Computed values

Hf2TiPt9 (P4/mmm) by DFT (r2SCAN) => interband part of Im ε(ω) at a photon energy of 3 eV 30, interband part of Im ε(ω) at a photon energy of 5 eV 10
Co2SbTe3 (Pm) by DFT (r2SCAN) => total DOS at the Fermi energy calculated with SOC 0.31 per eV per atom
Cr5Ir (Cmmm) by DFT (r2SCAN) => shortest Cr–Cr distance 2.56 Å, nearest-neighbour Cr–Ir distance 2.60 Å
TaNb2 (Cmmm) by DFT (r2SCAN) => E_f 0.00 eV per atom